## YPd2Sb (yttrium palladium antimonide) (Fm-3m, cubic), Y 3d5/2 XPS peak
HSE06 results
E_B referred to the Fermi level: 155.56 eV

## Rh3Pt3B2 (rhodium platinum boride) (Cmcm, orthorhombic), Pt 4f XPS peak, reference: platinum, in space group 225
r²SCAN results
E_B referred to the Fermi level: 71.65 eV
BE shift: 0.58 eV
initial-state contribution to the core-level shift: 0.21 eV
final-state part of the XPS binding energy shift: 0.37 eV

## TaSn2 intermetallic (Fddd, orthorhombic), Sn 3d XPS peak, reference: white tin, in space group 141
r²SCAN results
E_B referred to the Fermi level: 484.72 eV
BE shift: -0.18 eV
initial-state contribution to the core-level shift: -0.27 eV
final-state part of the XPS binding energy shift: 0.09 eV

## Ta2GaC MAX phase (P63/mmc), C 1s core level, reference: graphite, in space group 194
r²SCAN results
E_B referred to the Fermi level: 283.33 eV
BE shift: -1.07 eV
initial-state contribution to the core-level shift: -0.01 eV
final-state part of the XPS binding energy shift: -1.06 eV

## perovskite LaNiO3 (R-3c, rhombohedral), La 3d5/2 XPS peak
r2SCAN+U results
E_B referred to the Fermi level: 829.61 eV

## Pd3Zn2Al intermetallic (P-3m1, trigonal), Pd 3d XPS peak, reference: palladium, in space group 225
r²SCAN results
E_B referred to the Fermi level: 336.60 eV
BE shift: 1.52 eV
initial-state contribution to the core-level shift: 0.89 eV
final-state part of the XPS binding energy shift: 0.62 eV

## TiNb3N4 (titanium niobium nitride) (Pm-3m, cubic), N 1s XPS peak, reference: TiN, in space group 225
r²SCAN results
E_B referred to the Fermi level: 397.60 eV
BE shift: 0.43 eV
initial-state contribution to the core-level shift: 0.58 eV
final-state part of the XPS binding energy shift: -0.15 eV

## AlTa7N8 (Fm-3m), Ta 4f core level, reference: tantalum, in space group 229
r²SCAN results
E_B referred to the Fermi level: 23.85 eV
BE shift: 2.25 eV
initial-state contribution to the core-level shift: 2.33 eV
final-state part of the XPS binding energy shift: -0.08 eV

## Pt3In2 (P63/mmc), In 3d core level, reference: indium, in space group 139
r²SCAN results
E_B referred to the Fermi level: 443.73 eV
BE shift: -0.17 eV
initial-state contribution to the core-level shift: -0.47 eV
final-state part of the XPS binding energy shift: 0.30 eV

## C15 CaIr2 (Fd-3m), Ca 2p core level, reference: calcium, in space group 225
r²SCAN results
E_B referred to the Fermi level: 344.53 eV
BE shift: -1.67 eV
initial-state contribution to the core-level shift: -2.51 eV
final-state part of the XPS binding energy shift: 0.84 eV

## cubic SrVO3 (Pm-3m, cubic), V 2p XPS peak, reference: vanadium, in space group 229
r²SCAN results
E_B referred to the Fermi level: 514.57 eV
BE shift: 2.47 eV
initial-state contribution to the core-level shift: 2.41 eV
final-state part of the XPS binding energy shift: 0.05 eV

## SrMoO3 (P4/mmm), Mo 3d core level, reference: molybdenum, in space group 229
r²SCAN results
E_B referred to the Fermi level: 229.18 eV
BE shift: 1.28 eV
initial-state contribution to the core-level shift: 1.45 eV
final-state part of the XPS binding energy shift: -0.17 eV

## Ag6Au12Sb (R-3), Sb 3d core level, reference: antimony, in space group 166
r²SCAN results
E_B referred to the Fermi level: 528.15 eV
BE shift: -0.05 eV
initial-state contribution to the core-level shift: 0.01 eV
final-state part of the XPS binding energy shift: -0.06 eV

## Heusler Co2MnSn, Mn 2p XPS peak, reference: ferromagnetic MnP, in space group 62
r²SCAN results
E_B referred to the Fermi level: 638.36 eV
BE shift: -0.34 eV
initial-state contribution to the core-level shift: -0.99 eV
final-state part of the XPS binding energy shift: 0.66 eV

## Mo3Te4 (R-3), Mo 3d5/2 core level
HSE06 results
E_B referred to the Fermi level: 226.22 eV

## CrB-type vanadium monoboride (Cmcm, orthorhombic), B 1s XPS peak, reference: ZrB2, in space group 191
r²SCAN results
E_B referred to the Fermi level: 187.22 eV
BE shift: -0.68 eV
initial-state contribution to the core-level shift: -0.58 eV
final-state part of the XPS binding energy shift: -0.10 eV

## A15 Nb3Te, Nb 3d XPS peak, reference: niobium, in space group 229
r²SCAN results
E_B referred to the Fermi level: 202.97 eV
BE shift: 0.67 eV
initial-state contribution to the core-level shift: 0.71 eV
final-state part of the XPS binding energy shift: -0.04 eV

## Ir3Si (iridium silicide) (I4/mcm, tetragonal), Si 2p XPS peak, reference: silicon, in space group 227
r²SCAN results
E_B referred to the Fermi level: 99.81 eV
BE shift: 1.02 eV
initial-state contribution to the core-level shift: 1.07 eV
final-state part of the XPS binding energy shift: -0.05 eV

## Cr5B3 (chromium boride) (I4/mcm, tetragonal), Cr 2p XPS peak, reference: chromium, in space group 229
r²SCAN results
E_B referred to the Fermi level: 574.32 eV
BE shift: 0.06 eV
initial-state contribution to the core-level shift: 0.16 eV
final-state part of the XPS binding energy shift: -0.10 eV

## WAl2 (P6422), Al 2p core level, reference: aluminium, in space group 225
r²SCAN results
E_B referred to the Fermi level: 71.31 eV
BE shift: -1.39 eV
initial-state contribution to the core-level shift: -1.63 eV
final-state part of the XPS binding energy shift: 0.25 eV

## Sc6Cu2O (scandium copper oxide) (P21/c, monoclinic), O 1s XPS peak, reference: IrO2, in space group 136
r²SCAN results
E_B referred to the Fermi level: 531.59 eV
BE shift: 1.59 eV
initial-state contribution to the core-level shift: 0.88 eV
final-state part of the XPS binding energy shift: 0.72 eV

## Ir5Sn7 intermetallic (I4mm, tetragonal), Ir 4f XPS peak, reference: iridium, in space group 225
r²SCAN results
E_B referred to the Fermi level: 59.93 eV
BE shift: -0.87 eV
initial-state contribution to the core-level shift: -1.15 eV
final-state part of the XPS binding energy shift: 0.28 eV

## TaNiGe (tantalum nickel germanide) (Pnma, orthorhombic), Ni 2p XPS peak, reference: NiAl, in space group 221
r²SCAN results
E_B referred to the Fermi level: 852.79 eV
BE shift: -0.01 eV
initial-state contribution to the core-level shift: 0.11 eV
final-state part of the XPS binding energy shift: -0.12 eV

## TiMo3N4 (Pm-3m), N 1s core level, reference: TiN, in space group 225
r²SCAN results
E_B referred to the Fermi level: 397.51 eV
BE shift: 0.34 eV
initial-state contribution to the core-level shift: 0.62 eV
final-state part of the XPS binding energy shift: -0.28 eV